Computed values

orthorhombic CsRbO₂ (space group Aem2, #39), C2 order with 50% unlike pairs by TPSS (remark: doubtful: it includes the strain energy of another functional's geometry) → energy relative to the ordered C2/c structure -0.151 meV atom⁻¹
trigonal HfMo₂Se₂Te₄ (space group P3m1, #156), on the lattice of TiMo2Se2Te4 by HSE06 → calculated electronic band gap 0.0 eV
tetragonal Co₈Sn (space group I4/mmm, #139), spins alternating (001) planes by PBEsol → cell length a 7.472 angstrom, lattice constant c 3.511 angstrom, volumetric mass density 10.00 g/cm³, average nearest-neighbour interatomic distance 2.358 angstrom
tetragonal BaCu₂P₂ (space group P4/nmm, #129), +3% biaxial strain in the (001) plane by LDA+SOC → density of states N(E) averaged over approximately E_F ± 0.2 eV 0.421 states/eV per atom